Computed values

Q: What does PET-OMAD-S (machine-learned potential) give for tetragonal MgHg2S2Se (I4mm)?
A: The volume is 20.5 Å³/atom.

Q: What does DFT (PBEsol) give for tetragonal Ta2Ru5Co (P4/mmm)?
A: The energy of formation is -0.18 eV/atom.

Q: What does DFT (PBEsol) give for Sc3Ga2Al2N7 (R3m) (+2.4% uniaxial strain along [11-20]) (remark: doubtful)?
A: The mean electron mass is 0.40 m_e.

Task: estimate the DFT-LDA result for tetragonal BaVCoP2 (I-4m2).
Answer: density of states within about 0.2 eV of the Fermi level 0.935 states/eV per atom, spin polarisation near the Fermi level 22.12 %, largest spin moment on one atom 0.289 μB, magnetocrystalline anisotropy (positive for an easy axis) -0.001 meV/atom, magnetocrystalline anisotropy per volume (positive for an easy axis) -0.010 MJ/m³ and orbital moment of the most magnetic element 0.002 μB

Task: estimate the HSE06 hybrid DFT result for hexagonal CoPtFe6 (P-6m2) (remark: not the ground state; doubtful: it includes the strain energy of another functional's geometry).
Answer: energy of formation -0.10 eV/atom

Q: What does DFT (PBEsol) give for orthorhombic CGeSi3 (Imm2)?
A: The density of states within about 0.2 eV of the Fermi level is 0.061 states/eV per atom.

Q: What does r²SCAN-L give for tetragonal CrNi6Sb (P4/mmm) (uniaxially strained by +1.6% along [110])?
A: The net moment is 0.34 μB/atom.

Task: estimate the r2SCAN meta-GGA result for TiSiC2 (R3m) (R3m order with 12% unlike pairs).
Answer: density 3.547 g/cm³, mean distance to the nearest neighbour 1.941 Å, lattice constant a 3.183 Å and lattice constant c 64.02 Å

Task: estimate the r2SCAN meta-GGA result for SrGeP2O8 (C2/m) (+2.4% biaxial strain in the (001) plane).
Answer: onset of strong absorption (10 per μm) 5.985 eV, reflectance at 589 nm 6.579 %, refractive index at 589 nm 1.690, extinction coefficient at 589 nm 0.000, refractive index at 193 nm 1.937 and extinction coefficient at 193 nm 0.183

Task: estimate the HSE06+D3(BJ) result for trigonal TiWS2Se2 (P-3m1).
Answer: computed band gap 0.00 eV

Q: What does r2SCAN meta-GGA give for orthorhombic BeHg3Se2Te2 (Pmm2)?
A: The energy of formation is -0.26 eV/atom.

Q: What does DFT (PBEsol) give for orthorhombic TiNbMoCu (Pmmm) (+1.5% (001) biaxial strain)?
A: The volume is 15.4 Å³/atom.

Task: estimate the PBEsol+U+SOC result for rhombohedral hexalithium uranate (Li6UO6) (R-3m) (+1% (0001) biaxial strain).
Answer: hole mass (harmonic mean over directions) 2.479 m_e, energy relative to the unstrained cell 1.271 meV/atom and mean in-plane stress, positive in tension 1.789 GPa

Task: estimate the DFT (PBEsol) result for tetragonal KLiZnTe2 (I-4m2).
Answer: static permittivity 12.6

Q: What does GW (G0W0@r²SCAN) give for orthorhombic C4H16Cl6N2Pt (Immm) (uniaxially strained by -0.8% along [100])?
A: The computed band gap is 5.04 eV.

Q: What does DFT (PBEsol) give for Ta2NbRu3 (P4/mmm) (at 20 GPa)?
A: The density of states within about 0.2 eV of the Fermi level is 0.815 states/eV per atom.

Q: What does vdW-DF-cx give for orthorhombic MoRu5 (Cmmm) (6 GPa)?
A: The density of states within about 0.2 eV of the Fermi level is 1.084 states/eV per atom.

Task: estimate the MACE-MPA-0 (machine-learned potential) result for PbHgSe2 (Pmc21).
Answer: volume 34.6 Å³/atom

Q: What does HSE03+SOC give for Au2CuSn4 (R-3m)?
A: The density of states within about 0.2 eV of the Fermi level is 0.357 states/eV per atom.

Q: What does DFT (PBEsol) give for tetragonal manganese aluminum (MnAl) (P4/mmm) (-2.25% [001] uniaxial strain, lateral dimensions fixed)?
A: The computed band gap is 0.00 eV.

Task: estimate the TPSS result for Nb2RuIrO8 (Imm2) (+0.5% biaxial strain in the (001) plane).
Answer: net moment 0.08 μB/atom

Task: estimate the r2SCAN meta-GGA result for Fe7Al (I4/mmm) (remark: doubtful).
Answer: shear modulus (Hill average) 67.22 GPa, Young's modulus (Hill average) 177.9 GPa, elastic constant C11 292.7 GPa, elastic constant C12 83.02 GPa, elastic constant C13 133.4 GPa and elastic constant C33 229.0 GPa

Task: estimate the DFT (PBEsol) result for orthorhombic CdPbPSb (I212121).
Answer: computed band gap 0.00 eV

Task: estimate the r2SCAN meta-GGA result for rhombohedral Mn2Pb3Se3Te2 (R-3m).
Answer: largest spin moment on one atom 4.508 μB